- Co(iPr-amd)2 adsorbed on Co/Si-terminated CoSi(100), iPr-amd: N,N'-diisopropylacetamidinate: rev-vdW-DF2 (remark: close to its periodic image, so may depend on the cell's size) longest Co-N bond length within the adsorbate 2.19 Å